First-principles data

crystal  system  method  remark  E_vac − E_CBM [eV]
MoSSe  sheet  r2SCAN  doubtful  4.46